Simulation summary

1. yttrium and vanadium co-doped tetragonal-phase HfO$_2$ (P42/nmc), at 9.38% and 9.38% of cation sites, respectively, σ = 0, single SQS configuration, Hf$_{26}$Y$_3$V$_3$O$_{64}$: r2SCAN+rVV10 mean Bader charge of Y 2.26 e, mean Bader charge of Hf 2.73 e, mean Bader charge of V 2.33 e, mean Bader charge of O -1.33 e
2. polar orthorhombic (Pca21) ZrO$_2$ with Y on 3.12% of the cation sites and Cl on 1.56% of the anion sites, σ = 0, single SQS configuration, Zr$_{31}$YO$_{63}$Cl: r2SCAN+rVV10 mean Bader charge of Y 2.26 e, mean Bader charge of Zr 2.68 e, mean Bader charge of O -1.35 e, mean Bader charge of Cl -0.69 e
3. Y,V-codoped polar orthorhombic HfO$_2$ (Pca2₁) with 3.12% Y and 3.12% V on the cation sites, σ = 0, single SQS configuration, Hf$_{30}$YVO$_{64}$: r2SCAN+rVV10 mean Bader charge of Y 2.25 e, mean Bader charge of Hf 2.73 e, mean Bader charge of V 2.36 e, mean Bader charge of O -1.35 e
4. polar orthorhombic (Pca21) ZrO$_2$ with Y on 3.12% of the cation sites and H on 1.56% of the anion sites, σ = 0, single SQS configuration, Zr$_{31}$YO$_{63}$H: r2SCAN+rVV10 mean Bader charge of Y 2.23 e, mean Bader charge of Zr 2.69 e, mean Bader charge of O -1.35 e, mean Bader charge of H -0.65 e